DFT results

We ran PBE0@PBE on a sheet of Bi1 S3 Sb1 and found that its computed minimum direct band gap is 2.845 eV.
We ran DFT (PBE) on tetragonal Au2 I6 Li1 Sb1 (P4/m, tetragonal) and found that its computed minimum direct band gap is 0.233 eV.
When triclinic O4 Rb4 Sn1 (P-1, triclinic) (+3% uniaxial strain along [100], other dimensions held) is calculated with PBEsol0, the computed minimum direct band gap is 4.290 eV.
As measured, unstrained TiO2 (anatase, I41/amd) has a smallest direct gap of 3.5 eV. When baddeleyite-type TiO2 (P21/c) (-0.5% biaxial strain in the (010) plane) is calculated with HSE03, the computed minimum direct band gap is 3.450 eV.
We ran r2SCAN meta-GGA on MgZn5O6 (P3m1) (-1% uniaxial strain along [1-100]) and found that its computed minimum direct band gap is 1.464 eV.
We ran HSE06@PBE on Pb2TeS5 (C2/c) and found that its computed minimum direct band gap is 1.278 eV.
When rock-salt YbSe (Fm-3m) (+3% biaxial strain in the (001) plane, other dimensions held) is calculated with TPSS (remark: 4f levels left out), the computed minimum direct band gap is 2.827 eV.
When rhombohedral Al1 B2 N3 (R3, rhombohedral) is calculated with HSE03, the computed minimum direct band gap is 6.301 eV.
In experiments on unstrained HfO2 (phase not stated), the smallest direct gap is 5.9 eV. When ferroelectric orthorhombic HfO2 (+2.4% biaxial strain in the (010) plane, other dimensions held) is calculated with HSE06@PBE, the computed minimum direct band gap is 6.488 eV.
We ran DFT-LDA on tetragonal K2 Nb1 O6 Ta1 (P4/mmm, tetragonal) (+4.5% uniaxial strain along [100]) and found that its computed minimum direct band gap is 1.916 eV.
In the lab, unstrained ZnGeP2 (chalcopyrite, I-42d) shows a smallest direct gap of 2.37 eV (300 K, A transition, pseudodirect material). We ran WC on chalcopyrite ZnGeP2 (+1.5% uniaxial strain along [001]) and found that its computed minimum direct band gap is 1.296 eV.
We ran r2SCAN meta-GGA on monoclinic Ge3 O8 Si1 (P2, monoclinic) (+1% biaxial strain in the (001) plane) and found that its computed minimum direct band gap is 3.259 eV.